We ran HSE06 on Sr2SeS2 (space group C2/m) (on the lattice of Ba2SeS2) and found that its calculated E$_{gap}$ is 2.1 eV.
When orthorhombic ScSO (space group Cmce, orthorhombic) is calculated with r2SCAN, the calculated E$_{gap}$ is 1.0 eV.
We ran HSE06 on cubic Cu$_{3}$AsS$_{4}$ (space group P$\bar{4}$3m, cubic) (-1% uniaxial strain along [110]) (remark: doubtful) and found that its calculated E$_{gap}$ is 0.4 eV. When unstrained Cu3AsS4 (phase not stated) is measured, the band gap is 1.24 eV (298 K).
We ran TASK on orthorhombic B$_{4}$P$_{3}$Sb (space group Amm2, orthorhombic) (+1.5% uniaxial strain along [001], other dimensions held) and found that its calculated E$_{gap}$ is 0.5 eV.